Simulation summary

With r2SCAN, we obtain for K₄U₅O₂₁Te₂ [P1̄] an atomic volume of 17.1 Å³/atom.